DFT results

- CCO on Cu(111): rev-vdW-DF2 closest C(ads)–Cu(surf) contact 1.95 Å, r(C–C) within the adsorbate 1.32 Å, C-O bond length of the adsorbed species 1.17 Å